First-principles data

| Formula | System | Theory | Remark | Thermodynamic transition level ε(+2/0) relative to the Si valence band maximum [eV] |
|---|---|---|---|---|
| an O vacancy near the interface of SiO2 on Si(001) | 0.3 Å into the Si from interface 1 | HSE | one site in one model; one charge is only metastable; includes a wider rearrangement of the stack; its rebonding leaves an atom further out short of a bond; this method missed its lab check | -1.36 |